formula & system & method & remark & segregation energy to the free surface, referenced to a substitutional solute in bulk Cu, most favourable site on either fracture surface (negative favours segregation) [eV] \\
\hline
Ge at the fcc Cu Σ17(410)[001] symmetric tilt grain boundary & solute concentration at the boundary of 1 atom/0.79 nm² & DFT (r2SCAN) & not checked against measurements & -0.98 \\